| crystal | symmetry | functional | undoped conductivity over relaxation time (a, 900 K) [×10¹⁸ per Ω m s] |
|---|---|---|---|
| HgCd4S5 | R3m | HSE06 + spin-orbit coupling | 0.00047 |